We ran DFT (r2SCAN) on Ga<sub>4</sub>TeSe<sub>2</sub>S in R3m, #160 and found that its orientationally averaged effective hole mass (harmonic average) is 0.280 m_e.

We ran r2SCAN+rVV10 on CoRh in P3m1, #156 (lattice fixed to that of CoFe) and found that its density of states within about 0.2 eV of the Fermi energy is 0.938 states/eV per atom, its near-E<sub>F</sub> spin polarization is -26.41 % and its largest local spin magnetic moment μ<sub>spin</sub> is 1.875 Bohr magnetons.

We ran DFT (r2SCAN) on Mg<sub>3</sub>Y<sub>2</sub>P<sub>4</sub> in P-43m, #215 and found that its volume per atom is 27 Å³/atom.

We ran PBE+D3(BJ) on In<sub>2</sub>PAs in P3m1, #156 and found that its volume per atom is 27 Å³/atom.

We ran DFT (LDA) on w-BN in P63mc (at 4 GPa) and found that its static dielectric constant is 7. Measurements on BN (phase not stated) at ambient pressure find a static permittivity of 4.15 (283 K, at 100 Hz).

We ran DFT (PBE) on PdCu7 in Pmm2 and found that its density of states within about 0.2 eV of the Fermi energy is 0.323 states/eV per atom.

We ran PBE+D3(BJ) on anticotunnite Cs<sub>2</sub>Se and found that its total-energy difference E − E_P63/mmc is -39.89 meV per atom.

We ran HSE06@PBE on CdInGaO<sub>4</sub> in Imma, #74 ((100) biaxial strain, ε = -2.25%) and found that its theoretical lowest direct bandgap is 2.497 eV.